Computed values

We ran rev-vdW-DF2 on interstitial carbon just below the rhodium (100) surface (1.7 C nm⁻², minimum-energy site for 2.15 Å ≤ depth ≤ 4.3 Å) and found that its perpendicular height of carbon measured from the outermost atoms of the clean surface is -3.68 angstrom, its d_min(C–Rh) is 2.00 angstrom and its net charge on carbon (Bader partitioning) is -0.52 e.
We ran rev-vdW-DF2 on subsurface interstitial C under the W(110) surface (1.8 C atoms/nm², most stable site 2.15 to 4.3 Å deep) and found that its perpendicular height of carbon measured from the outermost atoms of the clean surface is -3.24 angstrom, its d_min(C–W) is 1.97 angstrom and its net charge on carbon (Bader partitioning) is -1.54 e.
We ran rev-vdW-DF2 on the C_Ru defect 4.3 Å beneath the Al-terminated (100) surface of RuAl (C does not stay on-site when relaxed) and found that its perpendicular height of carbon measured from the outermost atoms of the clean surface is -5.84 angstrom, its C off-centering distance is 2.19 angstrom, its d_min(C–Al) is 1.93 angstrom, its d_min(C–Ru) is 1.94 angstrom, its net charge on carbon (Bader partitioning) is -1.41 e and its maximum host-atom displacement is 0.43 angstrom.
When a substitutional C atom in the top layer of Ru(10-11) (C does not stay on-site when relaxed) is calculated with rev-vdW-DF2, the perpendicular height of carbon measured from the outermost atoms of the clean surface is 0.20 angstrom, the C off-centering distance is 1.88 angstrom, the d_min(C–Ru) is 1.94 angstrom, the net charge on carbon (Bader partitioning) is -0.65 e and the maximum host-atom displacement is 0.08 angstrom.